First-principles data

Task: estimate the r2SCAN+rVV10 result for the cesium rubidium hydride CsRb₅H₆ (space group C2/m, no. 12).
Answer: heat of formation -0.3 eV per atom

Task: estimate the DFT-r2SCAN result for the calcium cobalt boride CaCo₂B₂ (space group I4/mmm, no. 139).
Answer: heat of formation -0.3 eV per atom

Q: What does DFT-r2SCAN give for intermetallic TaFe₄Pt (space group F-43m, no. 216)?
A: The heat of formation is -0.2 eV per atom.

Task: estimate the r2SCAN+rVV10 result for C₁₀H₈CdN₂O₂S₂ (space group P2₁/c, no. 14).
Answer: heat of formation -0.1 eV per atom

Q: What does DFT-r2SCAN give for the barium strontium plutonium oxide Ba₄SrPu₃O₁₂ (space group Im-3m, no. 229)?
A: The heat of formation is -3.2 eV per atom.

Task: estimate the DFT-r2SCAN result for intermetallic CaY₃Au₂ (space group Pmc2₁, no. 26).
Answer: heat of formation -0.7 eV per atom

Q: What does DFT-r2SCAN give for intermetallic YRuSn₃ (space group I4mm, no. 107)?
A: The heat of formation is -0.3 eV per atom.

Q: What does r2SCAN+rVV10 give for Ca4Pt (space group Cmce)?
A: The heat of formation is -0.5 eV per atom.

Task: estimate the r2SCAN+U result for the lanthanum manganese gallium oxide LaMnGaO₅ (space group Pbam, no. 55).
Answer: heat of formation -2.6 eV per atom

Task: estimate the DFT-r2SCAN result for La₁₇Al₄Ge₉N₃₃ (space group F-43m, no. 216).
Answer: heat of formation -1.2 eV per atom

Q: What does r2SCAN+rVV10 give for intermetallic Ba₃SrCu₂ (space group C2/m, no. 12)?
A: The heat of formation is 0.0 eV per atom.

Q: What does DFT-r2SCAN give for LiPd4HgP (space group P4/mmm)?
A: The heat of formation is -0.5 eV per atom.

Q: What does r2SCAN+rVV10 give for the rubidium protactinium neptunium telluride Rb₃Pa₂NpTe₆ (space group C2/m, no. 12)?
A: The heat of formation is -1.2 eV per atom.

Q: What does DFT-r2SCAN give for intermetallic Mg₄MnAu₅ (space group P4/mmm, no. 123)?
A: The heat of formation is -0.5 eV per atom.

Task: estimate the DFT-r2SCAN result for Gd5As2O10I (space group C2/m).
Answer: heat of formation -3.0 eV per atom

Q: What does DFT-r2SCAN give for intermetallic SrZn₂Al₆ (space group P4/mmm, no. 123)?
A: The heat of formation is -0.1 eV per atom.

Task: estimate the r2SCAN+U result for orthorhombic Tl2201 (space group Cmce, no. 64).
Answer: heat of formation -1.7 eV per atom

Q: What does r2SCAN+U give for the gallium vanadium oxide GaV₂O₅ (space group P-1, no. 2)?
A: The heat of formation is -2.4 eV per atom.

Q: What does r2SCAN+rVV10 give for C9H8O2S (space group P21)?
A: The heat of formation is -0.1 eV per atom.

Task: estimate the DFT-r2SCAN result for intermetallic ScZrFeRh (space group P4mm, no. 99).
Answer: heat of formation -0.5 eV per atom

Q: What does DFT-r2SCAN give for V5Cr (space group Cmmm)?
A: The heat of formation is 0.0 eV per atom.

Task: estimate the DFT-r2SCAN result for intermetallic Ta₂MoCr (space group P4/mmm, no. 123).
Answer: heat of formation 0.0 eV per atom

Q: What does r2SCAN+U give for the calcium plutonium oxide Ca₂PuO₅ (space group C2/c, no. 15)?
A: The heat of formation is -3.1 eV per atom.

Q: What does DFT-r2SCAN give for Ac2SiO4(CO3) (space group P-1)?
A: The heat of formation is -3.1 eV per atom.